First-principles data

With PET-OMat-S (machine-learned potential), we obtain for CaGe2 (P-3m1) an atomic volume of 23.7 Å^3/atom. Calculations on PbLi (Amm2) with r2SCAN meta-GGA yield a N(E) within ~0.4 eV of EF of 0.362 states/eV per atom. With DFT-LDA, we obtain for stannite SnZnCu₂Se₄ (uniaxial strain ε = -2% along [001]) an E_strained − E_unstrained of 1.352 meV per atom and a uniaxial stress σ (positive in tension) of -0.925 GPa. With PBE+D3(BJ), we obtain for AlPN₂ (P3m1) a N(E) within ~0.4 eV of EF of 0.163 states/eV per atom. With GGA-PBEsol, we obtain for a sheet of TaSe2 a N(E) within ~0.2 eV of EF of 0.602 states/eV per atom. With r2SCAN meta-GGA, we obtain for AlGaAs₂ (P3m1) an atomic volume of 22.8 Å^3/atom. Calculations on Ga5P3As2 (R3m) with GGA-PBE (remark: without LO-TO splitting) yield a maximum zone-center phonon frequency (no LO-TO splitting) of 361 cm⁻¹. With PW91, we obtain for rock-salt CaTe (under 0.5 GPa pressure) (remark: without LO-TO splitting) a maximum zone-center phonon frequency (no LO-TO splitting) of 155 cm⁻¹.